DFT results

formula	space group	method	volume [Å³/atom]
SrNi2Si2	I4/mmm	PBEsol	16.1